Calculated properties

B$_2$PSb (11-20) surface in R3m, #160, 8.6 Å film
functional: hybrid DFT (HSE06)
remark: doubtful: it includes the strain energy of another functional's geometry
surface energy: 1.17 J/m2